Simulation summary

formula; system; functional; remark; ¹⁷O NMR quadrupolar coupling parameter C_Q [MHz]; electric-field-gradient (EFG) asymmetry η
amorphous InGaZnO₄ generated with a cooling rate of 270 K/ps; "O atom (bonded to 1 In, 1 Ga and 1 Zn; 3.71 Å from the defect) at an O vacancy (charge +2; the missing O was bonded to 3 In; nearest metals In at 2.3 Å, In at 2.5 Å, In at 2.7 Å, In at 3.2 Å and Ga at 3.5 Å)"; r²SCAN; "such values missed their lab check; a learned potential made the glass"; 4.33; 0.70